{"formula": "LaZn3Al", "sg": "I4mm", "case": "-0.8% uniaxial strain along [110]", "xc": "r²SCAN", "lattice constant a [Å]": 4.329, "c-axis length [Å]": 10.48, "crystal density [g/cc]": 6.121, "average nearest-neighbour interatomic distance [Å]": 2.685, "shortest Al–neighbor distance in the first coordination shell [Å]": 2.517, "longest center-to-vertex distance in the Al coordination polyhedron [Å]": 2.567}
{"formula": "BiNiPdSrSb", "sg": "P4/nmm", "xc": "LDA", "remark": "doubtful: it includes the strain energy of another functional's geometry", "ΔE_f [eV/atom]": -0.60}
{"formula": "Al3Ga4P6As", "sg": "R3m", "case": "-1% equibiaxial strain in (10-10)", "xc": "PET-OMAD-S (machine-learned potential)", "E(ε) − E(0) [meV per atom]": 2.029, "average in-plane stress (σ_xx + σ_yy)/2 (tensile > 0) [GPa]": -1.585}
{"formula": "Ga8EuSr", "sg": "C2/m", "xc": "MACE-MPA-0 (machine-learned potential)", "mean atomic volume [Å3/atom]": 21.3}
{"formula": "Pt4SnS4Se6", "sg": "P3m1", "xc": "LDA", "remark": "doubtful: it includes the strain energy of another functional's geometry", "ΔE_f [eV/atom]": -0.44}
{"formula": "MoPtO4", "sg": "P-1", "xc": "PBEsol", "calculated E_gap [eV]": 0.00}
{"formula": "Zn2CdSTe2", "sg": "C222", "case": "-1% equibiaxial strain in (001)", "xc": "MACE-MPA-0 (machine-learned potential)", "mean atomic volume [Å3/atom]": 25.0}
{"formula": "CuNiRu", "sg": "Imm2", "case": "under 7.5 GPa", "xc": "SCAN", "mean atomic volume [Å3/atom]": 11.4}
{"formula": "Ag3Ru4", "sg": "R-3m", "case": "+2% biaxial strain in the (0001) plane, other dimensions held", "xc": "PET-MAD-S 1.6 (machine-learned potential)", "E(ε) − E(0) [meV per atom]": 18.18, "average in-plane stress (σ_xx + σ_yy)/2 (tensile > 0) [GPa]": 9.178}
{"formula": "Sn3Rh2RuU3", "sg": "P-6", "case": "+1.5% equibiaxial strain in (0001)", "xc": "MACE-MPA-0 (machine-learned potential)", "E(ε) − E(0) [meV per atom]": 3.805, "average in-plane stress (σ_xx + σ_yy)/2 (tensile > 0) [GPa]": 1.851}
{"formula": "CoPb2PO6", "sg": "Fm-3m", "xc": "PBEsol", "mean atomic volume [Å3/atom]": 10.8}
{"formula": "CuSbSn", "sg": "R-3m", "xc": "MVS", "reflectance at 589 nm [%]": 83.45, "n(589 nm)": 1.303, "extinction coefficient at 589 nm": 5.118, "n(193 nm)": 0.702, "extinction coefficient at 193 nm": 2.238}
{"formula": "HgMg5S4Se2", "sg": "P3m1", "case": "-3% equibiaxial strain in (11-20)", "xc": "r²SCAN", "electron effective mass [mₑ]": 0.26}
{"formula": "Al2FeMn4O", "sg": "P-3m1", "xc": "PBEsol", "crystal density [g/cc]": 6.515, "average nearest-neighbour interatomic distance [Å]": 2.306, "lattice constant a [Å]": 2.631, "c-axis length [Å]": 14.70, "Mn-site bond length averaged over the 3 nearest neighbours [Å]": 2.232}
{"formula": "TiZr2CN2", "sg": "P3m1", "case": "[0001], [1-100] shear strain component = +2.4%", "xc": "r²SCAN", "calculated E_gap [eV]": 0.00}
{"formula": "Sn2Ni3Cu2", "sg": "Cm", "xc": "r²SCAN", "shortest Ni–neighbor distance in the first coordination shell [Å]": 2.402, "longest center-to-vertex distance in the Ni coordination polyhedron [Å]": 2.637}